We ran Boltzmann equation in the hybrid HSE06 on F₆MgPd (R3̄) (temperature: 300) and found that its orientationally averaged κph at T = 300 K from the BTE with HSE06 force constants is 8.11 W m-1 K-1, its smallest principal value of the HSE06 BTE lattice thermal conductivity tensor at 300 K is 7.19 W m-1 K-1, its anisotropy factor κ_lat(max)/κ_lat(min) at T = 300 K from the BTE with the HSE06 hybrid functional is 1.38, its average phonon linewidth-to-frequency ratio at 300 K from the Boltzmann transport equation with HSE06 is 2.15 % and its coherence fraction κC/κL at 300 K (HSE06, BTE) is 3.72 %.
We ran r2SCAN on V5W5Si6 (Cm) and found that its ρph(300 K) along the best-conducting direction (r2SCAN) is 122.24 micro-ohm cm.
When B₂BaIr₂ (I4/mmm) is calculated with r2SCAN, with independent particles, the k (film, λ = 193 nm) is 1.63, the 193 nm refractive index (RI) of the film is 2.06 and the absorber thickness for OD = 3 at λ = 193 nm is 65 nm.
We ran Boltzmann equation in r2SCAN on ordered Ga₀.₅Al₀.₅Ge₀.₅Si₀.₅As (P3m1) (temperature: 300) and found that its mean phonon thermal conductivity at 300 K calculated with the r2SCAN functional is 47.5 W m-1 K-1, its lattice thermal conductivity along the least conductive direction at 300 K (BTE, r2SCAN) is 37.49 W m-1 K-1, its κph anisotropy ratio (max/min, 300 K, r2SCAN-BTE) is 1.40, its mean relative phonon linewidth at 300 K (BTE, r2SCAN) is 0.30 % and its r2SCAN BTE coherent share of κ_lat at 300 K is 0.25 %.